Simulation summary

According to r2SCAN, substitutional Fe on the Al site in rhombohedral LaAlO3 (R-3c) (most stable geometry for each charge state) (remark: rough, as the host's stress is far from linear; the spin is unsure; the supercell may bias an open shell's anisotropy; not checked against measurements) has a formation energy shift per percent of tensile biaxial (001) strain, q = +1, at EF = EV of -13 meV/%, a lowest slope of formation energy vs. tensile strain among defect orientations, uniaxial stress along [100], charge +1, Fermi level at the valence band maximum of -5 meV/% and a strain coefficient of the formation energy (tension positive) for uniaxial loading along [100] with free lateral relaxation, most positive over orientations, charge +1, Fermi level at EV of -1 meV/%.
According to r2SCAN, Nb on Hf's site next to S on O's site in monoclinic HfO2 (P21/c) (in its lowest form at each charge) (remark: the supercell may bias an open shell's anisotropy; not checked against measurements) has a formation energy shift per percent of tensile biaxial (001) strain, q = -1, at EF = EV of -302 meV/% and a ∂E_form/∂ε for [100] uniaxial loading with free lateral relaxation, tensile strain positive, charge -1, Fermi energy at the VBM of -68 meV/%.
At the HSE06 level, substitutional As on the Ge site neighboring substitutional N on the O site in rutile GeO2 (most stable geometry for each charge state) (remark: the supercell may bias an open shell's anisotropy; not checked against measurements) shows a formation energy shift per percent of tensile biaxial (001) strain, q = +1, at EF = EV of -23 meV/% and a ∂E_form/∂ε for [100] uniaxial loading with free lateral relaxation, tensile strain positive, charge +1, Fermi energy at the VBM of -6 meV/%.
At the HSE06 level, substitutional Ga on the Al site neighboring the O self-interstitial in alpha-Al2O3 (R-3c) (most stable geometry for each charge state) (remark: the supercell may bias an open shell's anisotropy; not checked against measurements) shows a formation energy shift per percent of tensile biaxial (001) strain, q = +1, at EF = EV of -257 meV/%, a lowest slope of formation energy vs. tensile strain among defect orientations, uniaxial stress along [100], charge +1, Fermi level at the valence band maximum of -137 meV/% and a strain coefficient of the formation energy (tension positive) for uniaxial loading along [100] with free lateral relaxation, most positive over orientations, charge +1, Fermi level at EV of -62 meV/%.
According to r2SCAN, substitutional O on the F site neighboring a F vacancy in fluorite CaF2 (most stable geometry for each charge state) (remark: the supercell may bias an open shell's anisotropy; not checked against measurements) has a lower bound over defect orientations of the formation energy change per unit tensile biaxial strain in the (001) plane, charge -1, Fermi level at VBM of -55 meV/%, a largest (most positive) strain derivative of the formation energy among defect orientations, (001) biaxial tension, charge state -1, Fermi level at the valence band maximum of -43 meV/%, a lowest slope of formation energy vs. tensile strain among defect orientations, uniaxial stress along [110], charge -1, Fermi level at the valence band maximum of -18 meV/% and a strain coefficient of the formation energy (tension positive) for uniaxial loading along [110] with free lateral relaxation, most positive over orientations, charge -1, Fermi level at EV of -12 meV/%.
According to HSE06, substitutional As on the Si site neighboring substitutional C on the O site in alpha-quartz SiO2 (most stable geometry for each charge state) (remark: the supercell may bias an open shell's anisotropy; not checked against measurements) has a biaxial strain coefficient of the formation energy, (001) plane, tensile strain positive, charge state q = 0 of -140 meV/%, a dE_f/dε for uniaxial stress ∥ [100] (ε > 0 in tension, q = 0, min. over orientations) of -101 meV/% and a highest slope of formation energy vs. tensile strain among defect orientations, uniaxial stress along [100], charge 0 of -1 meV/%.
At the r2SCAN level, B on Si's site next to Mg on Si's site in beta-Si3N4 (P63/m) (in its lowest form at each charge) (remark: the supercell may bias an open shell's anisotropy; not checked against measurements) shows a formation energy shift per percent of tensile biaxial (001) strain, q = -2, at EF = EV of -82 meV/%, a lowest slope of formation energy vs. tensile strain among defect orientations, uniaxial stress along [100], charge -2, Fermi level at the valence band maximum of -74 meV/% and a strain coefficient of the formation energy (tension positive) for uniaxial loading along [100] with free lateral relaxation, most positive over orientations, charge -2, Fermi level at EV of 23 meV/%.
According to DD-r2SCAN, substitutional Co on the Y site in cubic Y2O3 (Ia-3) (most stable geometry for each charge state) (remark: the supercell may bias an open shell's anisotropy; not checked against measurements) has a lower bound over defect orientations of the formation energy change per unit tensile biaxial strain in the (001) plane, charge -2, Fermi level at VBM of -52 meV/%, a largest (most positive) strain derivative of the formation energy among defect orientations, (001) biaxial tension, charge state -2, Fermi level at the valence band maximum of -21 meV/%, a lowest slope of formation energy vs. tensile strain among defect orientations, uniaxial stress along [110], charge -2, Fermi level at the valence band maximum of -46 meV/% and a strain coefficient of the formation energy (tension positive) for uniaxial loading along [110] with free lateral relaxation, most positive over orientations, charge -2, Fermi level at EV of 18 meV/%.